Computed values

HfTe2, 2D slab
functional: PBE
mean nearest-neighbor separation: 2.901 Å
vertical distance between the top and bottom atoms: 3.530 Å
a-axis lattice constant: 3.988 Å
mean bond length between the Te site and its 3 nearest neighbours: 2.901 Å

Al6Se5S, 2D slab
functional: PBE
mean nearest-neighbor separation: 2.437 Å
vertical distance between the top and bottom atoms: 4.976 Å
a-axis lattice constant: 3.746 Å
b-axis lattice constant: 19.45 Å
mean bond length between the Al site and its 4 nearest neighbours: 2.485 Å

WMoCuAl5 (P4/mmm), +3% biaxial strain in the (110) plane, other dimensions held
functional: PBE
mean nearest-neighbor separation: 2.672 Å
shortest bond length from W to its first coordination sphere: 2.672 Å
maximum distance from W to its first-shell neighbors: 2.787 Å

GaAlP2 (R3m), +3% biaxial strain in the (11-20) plane, other dimensions held
functional: PBE
mean nearest-neighbor separation: 2.418 Å
shortest bond length from P to its first coordination sphere: 2.415 Å
maximum distance from P to its first-shell neighbors: 2.454 Å

HfZr2TiO8 (I-4, tetragonal), +1.5% biaxial strain in the (110) plane, other dimensions held
functional: PBE
mean nearest-neighbor separation: 1.988 Å
shortest bond length from Ti to its first coordination sphere: 1.860 Å
maximum distance from Ti to its first-shell neighbors: 1.879 Å

TiO2 (P6_222, hexagonal), on the lattice of GeO2
functional: PBE
mean nearest-neighbor separation: 1.764 Å
mean bond length between the Ti site and its 4 nearest neighbours: 1.764 Å

Ge2N2O (Cmc2_1, orthorhombic), +3% biaxial strain in the (001) plane, other dimensions held
functional: PBE
mean nearest-neighbor separation: 1.828 Å
shortest bond length from Ge to its first coordination sphere: 1.808 Å
maximum distance from Ge to its first-shell neighbors: 1.881 Å

thortveitite-type In2Si2O7, +2% biaxial strain in the (001) plane, other dimensions held
functional: PBEsol
mean nearest-neighbor separation: 1.739 Å
shortest bond length from Si to its first coordination sphere: 1.629 Å
maximum distance from Si to its first-shell neighbors: 1.656 Å

monoclinic WO3 (P2_1/c, monoclinic), +2.4% biaxial strain in the (100) plane, other dimensions held
functional: PBEsol
mean nearest-neighbor separation: 1.809 Å
shortest bond length from O to its first coordination sphere: 1.783 Å

HfSiTe, 2D slab
functional: r²SCAN
mean nearest-neighbor separation: 2.763 Å
vertical distance between the top and bottom atoms: 6.970 Å
a-axis lattice constant: 3.648 Å
mean bond length between the Hf site and its 8 nearest neighbours: 2.854 Å

ZrTiSi2 (Pmn2_1, orthorhombic), -3% uniaxial strain along [001], other dimensions held
functional: PBEsol
mean nearest-neighbor separation: 2.499 Å
shortest bond length from Zr to its first coordination sphere: 2.627 Å
maximum distance from Zr to its first-shell neighbors: 2.881 Å

MgBrI (P3m1), +1.6% uniaxial strain along [11-20], other dimensions held
functional: PBE+D3(BJ)
mean nearest-neighbor separation: 2.764 Å
shortest bond length from I to its first coordination sphere: 2.875 Å
maximum distance from I to its first-shell neighbors: 2.892 Å

NbAs (I4_1md, tetragonal), on the lattice of NbP
functional: PBE
mean nearest-neighbor separation: 2.544 Å
mean bond length between the As site and its 6 nearest neighbours: 2.544 Å

SnGeO4, 2D slab
functional: PBE
mean nearest-neighbor separation: 1.980 Å
vertical distance between the top and bottom atoms: 2.003 Å
a-axis lattice constant: 3.064 Å
b-axis lattice constant: 5.310 Å
mean bond length between the O site and its 3 nearest neighbours: 2.032 Å

TaNb2C3 (P-3m1, trigonal), +3.6% uniaxial strain along [0001], other dimensions held
functional: PBE
mean nearest-neighbor separation: 2.260 Å
shortest bond length from C to its first coordination sphere: 2.257 Å
maximum distance from C to its first-shell neighbors: 2.284 Å

WS2, 2D slab
functional: r²SCAN
mean nearest-neighbor separation: 2.409 Å
vertical distance between the top and bottom atoms: 3.117 Å
a-axis lattice constant: 3.182 Å
mean bond length between the S site and its 3 nearest neighbours: 2.409 Å

CsAlO2 (Fd-3m), +2% biaxial strain in the (001) plane, other dimensions held
functional: PBEsol
mean nearest-neighbor separation: 2.181 Å
shortest bond length from Al to its first coordination sphere: 1.782 Å
maximum distance from Al to its first-shell neighbors: 1.782 Å

CoPtCu2 (P2/m), on the lattice of CoPtNi2
functional: PBE
mean nearest-neighbor separation: 2.579 Å
mean bond length between the Cu site and its 12 nearest neighbours: 2.591 Å

W4FeNiB4 (C2/m, monoclinic), +3% biaxial strain in the (100) plane, other dimensions held
functional: PBEsol
mean nearest-neighbor separation: 2.122 Å
shortest bond length from Ni to its first coordination sphere: 2.131 Å
maximum distance from Ni to its first-shell neighbors: 2.131 Å

Pt3NiSi4 (P2_1/m, monoclinic), +2.4% shear strain between [100] and [010]
functional: PBEsol
mean nearest-neighbor separation: 2.362 Å
shortest bond length from Ni to its first coordination sphere: 2.285 Å
maximum distance from Ni to its first-shell neighbors: 2.490 Å

Re2Se3S, sheet
functional: PBE
mean nearest-neighbor separation: 2.458 Å
vertical distance between the top and bottom atoms: 3.549 Å
a-axis lattice constant: 3.127 Å
b-axis lattice constant: 5.912 Å
mean bond length between the Re site and its 6 nearest neighbours: 2.519 Å

HfTa2C3 (P-3m1), -3.6% biaxial strain in the (0001) plane, other dimensions held
functional: PBE
mean nearest-neighbor separation: 2.201 Å
shortest bond length from Hf to its first coordination sphere: 2.250 Å
maximum distance from Hf to its first-shell neighbors: 2.250 Å

GeSb2Se4, 2D slab, -0.75% biaxial strain in its plane
functional: rev-vdW-DF2
mean nearest-neighbor separation: 2.778 Å
vertical distance between the top and bottom atoms: 10.60 Å
shortest bond length from Sb to its first coordination sphere: 2.790 Å
maximum distance from Sb to its first-shell neighbors: 2.992 Å

PtNiGe (I-4m2, tetragonal), -2.25% biaxial strain in the (001) plane, other dimensions held
functional: PBE
mean nearest-neighbor separation: 2.446 Å
shortest bond length from Ge to its first coordination sphere: 2.446 Å
maximum distance from Ge to its first-shell neighbors: 2.446 Å

Co4SiGe3 (R3, rhombohedral), +2% biaxial strain in the (0001) plane, other dimensions held
functional: PBEsol
mean nearest-neighbor separation: 2.340 Å
shortest bond length from Co to its first coordination sphere: 2.291 Å
maximum distance from Co to its first-shell neighbors: 2.866 Å

In6P2As3Sb (P3m1, trigonal), +3% biaxial strain in the (0001) plane, other dimensions held
functional: r²SCAN
mean nearest-neighbor separation: 2.831 Å
shortest bond length from Sb to its first coordination sphere: 3.145 Å
maximum distance from Sb to its first-shell neighbors: 3.199 Å

TiOCl, 2D slab
functional: PBEsol
remark: doubtful: the cells may be in different spin or electronic states, so their differences needn't come from the stated change
mean nearest-neighbor separation: 2.127 Å
vertical distance between the top and bottom atoms: 4.930 Å
a-axis lattice constant: 3.214 Å
b-axis lattice constant: 3.981 Å
mean bond length between the Ti site and its 4 nearest neighbours: 2.027 Å

Ag3SbSe3 (R3c), on the lattice of Ag3AsSe3
functional: PBE
mean nearest-neighbor separation: 2.568 Å
mean bond length between the Sb site and its 3 nearest neighbours: 2.652 Å

WSiC2 (P3m1, trigonal), +1.5% shear strain between [1-100] and [0001]
functional: PBEsol
mean nearest-neighbor separation: 1.933 Å
shortest bond length from Si to its first coordination sphere: 1.884 Å
maximum distance from Si to its first-shell neighbors: 1.928 Å

AlN, sheet
functional: PBEsol
mean nearest-neighbor separation: 1.798 Å
vertical distance between the top and bottom atoms: 0.000 Å
a-axis lattice constant: 3.114 Å
mean bond length between the Al site and its 3 nearest neighbours: 1.798 Å

Li4InVO6 (Cm, monoclinic), +1% biaxial strain in the (001) plane, other dimensions held
functional: PBEsol
mean nearest-neighbor separation: 1.815 Å
shortest bond length from O to its first coordination sphere: 1.700 Å
maximum distance from O to its first-shell neighbors: 1.970 Å

Li8PbO6 (R-3, rhombohedral), +6.75% shear strain between [1-100] and [0001]
functional: PBEsol
mean nearest-neighbor separation: 1.926 Å
shortest bond length from Li to its first coordination sphere: 1.852 Å
maximum distance from Li to its first-shell neighbors: 2.139 Å